Calculated properties

Calculations on an O atom (bonded to 3 Ga; 3.73 Å from the defect) at interstitial H (charge -1; as a hydroxyl; nearest metals Ga at 2.3 Å, Ga at 2.5 Å, Ga at 2.5 Å, Ga at 2.9 Å and In at 3.3 Å) in amorphous multicomponent oxide with In, Ga and Zn cations in a mole ratio of 1:4:1 with LAK on r²SCAN geometries (remark: such values missed their lab check; a learned potential made the glass; metals trap two of the electrons, and in HSE06 such forms are almost never as stable as charge +1; includes a lasting rearrangement of the glass) yield a quadrupole coupling C_Q of ¹⁷O of 5.13 MHz.
With r²SCAN with HSE06 band edges, we obtain for Li in an interstitial position in rhombohedral yttrium oxyfluoride (under the most favourable growth conditions for the dopant, Δμ_Li = -0.17 eV relative to the elemental phase) (remark: a lower state may be missing; not checked against measurements) a formation energy with Fermi level at valence band top (charge +1) of -3.65 eV and a formation energy with Fermi level in mid gap of -0.33 eV.
Calculations on an O vacancy near the interface of amorphous HfO2 on amorphous Al2O3 (0.9 Å into the amorphous Al2O3 from interface 1) with r²SCAN (remark: one site in one model; shallow levels aren't counted; a lower structure may be missing) yield a stable charge with the Fermi level at the VBM of amorphous HfO2 of 2 e and a stable charge with the Fermi level at the CBM of amorphous HfO2 of 0.00 e.
Calculations on a F atom occupying an O lattice site adjacent to a Mg atom occupying an Al lattice site in alpha-alumina (R-3c) (charge -1, spin 1/2, about C1 symmetry, nucleus: Mg with 1 F at 1.94 Å and 5 O at 1.95 to 2.16 Å, part of the defect, 3.49 Å from the atom with the most spin) with PBEsol on HSE06 geometries (remark: this charge is never the stable one; the isotropic part lacks core polarization) yield an isotropic ²⁵Mg hyperfine coupling a of -12.7 MHz and an axial ²⁵Mg hyperfine coupling b (A∥ = a + 2b) of -0.72 MHz.
Calculations on the first transition structure for solution-phase hydrolysis by water of the Si–N linkage of SiF$_3$–NHSiH$_3$, a silicon nitride cluster model (2 further explicit waters, in pure water, associative path; at this point: Si-O forms) with ωB97M-V/SMD//B3LYP-D4 yield a Si-N Wiberg bond order (bond to the leaving group) of 0.84, an intrinsic atomic orbital charge on the central Si of 2.07 e, an intrinsic atomic orbital charge on the leaving N of -1.21 e and a Si-O Wiberg bond order (forming bond) of 0.04.
Calculations on the surface reaction HCl(ads) → Cl(ads) + H(ads) on tetragonal WSi$_2$(112) (Si-terminated, N precoverage 7.2 nm⁻²) (1.24 nm² surface supercell) with RPBE//rev-vdW-DF2 (remark: the saddle has no imaginary mode on a rigid slab; the surface itself rearranges) yield an energy of the transition state less that on the clean surface, both relative to the gas of -0.04 eV.
With r²SCAN, we obtain for a Zn atom (bonded to 4 O; 2.44 Å from the defect) at interstitial H (charge +1; as a hydroxyl; nearest metals Zn at 2.4 Å, Ga at 2.5 Å, In at 2.7 Å, In at 2.7 Å and In at 3.0 Å) in amorphous multicomponent oxide with In, Ga and Zn cations in a mole ratio of 5:1:6 (remark: such values missed their lab check; a learned potential made the glass; includes a lasting rearrangement of the glass) a quadrupole coupling C_Q of ⁶⁷Zn of 14.0 MHz and a field-gradient asymmetry η of 0.83.
Calculations on the surface step Ta(CH$_3$)$_3$Cl$_2$* + H* → Ta(CH$_3$)$_2$Cl$_2$* + CH$_4$* on the Al-terminated Al$_3$Ta(110) surface carrying 17.2 preadsorbed H per nm² (1.4 nm² surface supercell) with optB88-vdW//rev-vdW-DF2 (remark: the same calculation in rev-vdW-DF2 missed its lab check on clean surfaces' barriers; the barrier may be too high, as the path starts above the reactants' lowest state; the surface itself rearranges; the layer rearranges into a higher form than its reference, and a lower one may exist; the search may have missed a lower arrangement of the layer; may include a further rebuilding of the surface; the clean surface was searched harder than the layer; it binds differently on the clean surface) yield an energy of the transition state less that on the clean surface, both relative to the gas of 2.17 eV.
With ωB97M-V/C-PCM//B3LYP-D4, we obtain for acidic Cd–S hydrolysis (cluster: Cd(OH)(H$_2$O)$_2$-SH, model for: CdS, etchant: aq. H$_3$O⁺) (3 additional explicit water molecules, 1 M etchant, hydrolysis) (remark: this method missed its lab check; includes the metal's uptake of water; the metal may hold too few waters) a Gibbs energy of the reactant complex relative to the separated reactants (25 °C) of -67.0 kJ/mol, a Gibbs energy of the transition state relative to the separated reactants (2 Cd-O bonds form and Cd-S breaks, 25 °C) of -14.5 kJ/mol and a Gibbs energy of the product complex relative to the separated reactants (25 °C) of -21.9 kJ/mol.
With r²SCAN, we obtain for B diffusion along the Σ5(210)[001] STGB in fcc Rh (remark: this method missed its lab check) an energy of the substitutional B above the most stable state of B there of 1.12 eV and an energy of the interstitial B above the most stable state of B there of 0.00 eV.
With r²SCAN+rVV10, we obtain for a shorted Ga$_{0.67}$Sc$_{0.33}$N thin-film capacitor (wurtzite structure, (0001) orientation) with ZrB$_2$(0001) electrodes terminated by zirconium (8 cation planes thick, ordered alloy with zigzag chains of the rarer cation, AlB2-type ZrB2 strained to fit the film, single domain, planes counted from the interface that the polarization points away from) (remark: not checked against measurements; an interface reacted) a mean cation Bader charge in cation plane 7 of 1.30 e and a mean cation Bader charge in cation plane 8 of 0.69 e.
With rev-vdW-DF2, we obtain for the transfer of one bromine atom from ScBr$_3$* to the surface, leaving ScBr$_2$*, on Al$_3$Sc(111) (Al/Sc-terminated, 3.4 preadsorbed CH$_3$CH(CH$_2$)CH$_3$/nm²) (1.16 nm² surface supercell) (remark: this method missed its lab check on clean surfaces' barriers; the layer rearranges into a higher form than its reference, and a lower one may exist; the barrier may be too high, as the path starts above the reactants' lowest state; the saddle has no imaginary mode on a rigid slab) an activation barrier from the adsorbed reactant of 0.58 eV.